First-principles data

When TiSi in P4/nmm is calculated with LDA, the lowest optical phonon at the zone centre (negative if imaginary) is -87.24 cm⁻¹.